{"compound": "4H-silicon carbide", "system": "substitutional Au impurity at the Si site, 4H polytype, charge -1, spin 1, on the hexagonal site of Si, about Cs symmetry, nucleus: Si with 4 C at 1.82 to 1.89 Å, 3.16 Å from the atom with the most spin", "method": "PBEsol on HSE06 geometries", "remark": "the ground state is unsure", "net spin on the atom (in its Voronoi cell) [electrons]": 0.005}
{"compound": "baddeleyite-type hafnium oxide", "system": "C-Lu pair (C(O)–Lu(Hf)), charge 0, spin 1/2, on the O site with 3 Hf at a mean 2.08 Å, about C1 symmetry, nucleus: Hf with 6 O at 2.07 to 2.27 Å and 1 C at 2.22 Å, 2.22 Å from the atom with the most spin", "method": "DD-PBE0 on HSE06 geometries", "net spin on the atom (in its Voronoi cell) [electrons]": 0.014}